| Formula | Space group | Case | Method | Remark | Result |
|---|---|---|---|---|---|
| surface dissociation step C₂H₂(ad) → 2 CH(ad) on Ti₅Si₃(0001), Si/Ti termination | - | - | harmonic transition-state theory on rev-vdW-DF2 | this method missed its lab check on barriers; the saddle has no imaginary mode on a rigid slab; the program warned about an electronic state; the barrier may be too low, as DFT didn't follow the whole path | log10 of the reactive sticking coefficient at 300 °C 0.0 |
| InMe3 adsorbed on Si(100)-(2×1), with one OH and one H on each dimer, and every OH on the same side of the row | - | adsorbed without dissociation, 0.85/nm² | rev-vdW-DF2//r2SCAN+rVV10 | not checked against measurements | E_ads (negative for stable adsorption) -0.76 eV |
| a-InGaZnO (In:Ga:Zn = 1:2:1) | - | In atom (neighbours O at 2.06, 2.11, 2.21, 2.22, 2.26 and 2.42 Å; nearest metal Ga at 3.09 Å; 4.48 Å from the defect) at an O vacancy (charge +1; the missing O was bonded to 1 In and 2 Ga; nearest metals Ga at 1.7 Å, In at 1.8 Å, Ga at 2.8 Å, Zn at 3.3 Å and Ga at 3.4 Å) | DFT (r2SCAN) | a learned potential made the glass; this form is never the stable one in HSE06 | local s spin magnetization inside the PAW sphere 0.001 electrons; atomic p spin population (PAW sphere) 0.000 electrons; nd↑ − nd↓ in the atom's PAW sphere 0.000 electrons |
| acid hydrolysis of the Si–N bond in SiH₂(NH₂)-NHSiH₃ (a cluster model of H-rich nitride or polysilazane) by H₃O⁺ in aqueous solution | - | 1 M etchant, 3 more waters treated explicitly, associative channel | PBE0-D3(BJ)/SMD//B3LYP-D4 | this method missed its lab check; no saddle was found, so a constrained structure stands in for it | first transition-state free energy referenced to the reactants at infinite separation (silicon–oxygen bond formation, 25 °C) 1.7 kJ/mol; TS4 Gibbs energy ΔG referenced to the separate reactants at 25 °C (Si–N bond rupture) -23.8 kJ/mol |
| gaseous ScH2(OH)⁺ | - | doublet, rearranged, cation of: dihydrido(hydroxo)scandium | ωB97X-D3(BJ) | - | Hirshfeld charge on Sc 1.03 e; Hirshfeld atomic spin population of scandium 0.93 |
| amorphous SiO₂ surface with an OH density of 4.1 nm⁻² | - | reaction [C7H17NO2Si]H* + Hf(NMe2)4 → [C7H17NO2Si]Hf(NMe2)3* + HNMe2 (Hf(NMe2)4 = tetrakis(dimethylamido)hafnium) at a full inhibitor layer of (3-aminopropyl)triethoxysilane (bound by APTES + H* → SiC7H18NO2* + C2H6O; 1.4 per nm²), 1.45 nm² supercell | ωB97M-V//r2SCAN+rVV10 | not checked against measurements; a higher saddle may lie on the way; one patch of a glass that a learned potential made; the slab has a lower form | apparent barrier (transition state vs. separated reactants) -0.21 eV; reaction barrier from the adsorbed state 0.66 eV |
| gaseous Ge(NHMe) | - | name: (methylamido)germanium | ωB97M-V//ωB97X-D3(BJ) | not checked against measurements | adiabatic ionization energy (AIE) 6.58 eV |
| gas-phase ligand-exchange reaction MoO₂Br₂ + BCl₃ → MoO₂BrCl + BBrCl₂ | - | - | transition-state theory with Eckart tunneling on r2SCAN-D4//ωB97X-D3(BJ) | not checked against measurements | log10 of the high-pressure-limit rate constant (cm³ molecule⁻¹ s⁻¹) at 100 °C -22.6; log10 of the high-pressure-limit rate constant (cm³ molecule⁻¹ s⁻¹) at 200 °C -20.9; log10 of the high-pressure-limit rate constant (cm³ molecule⁻¹ s⁻¹) at 300 °C -19.9; log10 of the high-pressure-limit rate constant (cm³ molecule⁻¹ s⁻¹) at 400 °C -19.1 |
| free-standing hexagonal BN monolayer with one N atom replaced by Br | - | - | r2SCAN+rVV10 | such values missed their lab check | (+2/+1) double donor level above the valence band -0.92 eV; ε(+2/+1) vs. vacuum -6.96 eV; (+1/0) donor level above the valence band -0.20 eV; ε(+1/0) vs. vacuum -6.24 eV; acceptor ionization energy (0/−1) 4.71 eV; ε(0/-1) vs. vacuum -1.33 eV |
| gas-phase dissociative ionization e⁻ + CuCp(OH) → CuCp + OH⁺ + 2 e⁻ | - | - | PBE0-D3(BJ)//ωB97X-D3(BJ) | not checked against measurements; the double hybrid and the other functionals disagree | Eth (thermochemical, 0 K) 15.93 eV |
| bixbyite In2O3 | Ia-3 | Ni on In's site, on the In site with 6 O neighbours at a mean 2.18 Å, net spin 1 μB at charge 0 and 2 μB at charge -1 | DD-r2SCAN | such barriers missed their lab check, and real ones can be far lower | classical barrier for electron capture at charge state 0 (configuration-coordinate diagram) 0.10 eV; Marcus activation energy for electron capture by the defect in charge state 0 0.19 eV |
| clean W(110) vs. a-Si₃N₄, σ(NH₂) = 4.3 nm⁻², σ(NH) = 4.3 nm⁻² | - | initial uptake of methoxo(methyl)bis(methylcyclopentadienyl)hafnium after the inhibitor trimethoxy(propyl)silane (100 Pa; a full layer wherever it stays), at 10 Pa precursor | transition-state theory on rev-vdW-DF2//r2SCAN+rVV10 (no better than guessing on published processes) | this method missed its lab check on sticking probabilities; first steps on ideal surfaces, not a film's selectivity; one patch of a glass that a learned potential made; the slab has a lower form; this approach missed its lab check on selectivity | log10(R_W(110)/R_Si₃N₄) for uptake at 150 °C -8.2 |